DFT results

crystal & space group & system & functional & remark & result \\
\hline
quartz (SiO2) & P3221 & Tc dopant on a Si site, ground-state configuration in each charge state & DD-r2SCAN & the spin is unsure; not checked against measurements & E(0/+) - E_VBM 4.95 eV; pressure coefficient of the (+1/0) transition level relative to the valence band maximum 50 meV/GPa; pressure coefficient of the energy separation from the (+1/0) level up to the CBM 79 meV/GPa \\
B3 AlSb & - & Zn dopant on an Al site, q = -1, defect density 1×10²⁰ cm⁻³, without phonon-carrier scattering & r2SCAN + T-matrix and Boltzmann transport & this method missed its lab check on dopants that give free carriers; the defect's scattering is probably a little low & κL (300 K, defect IFC perturbation only) 52.5 W/m·K \\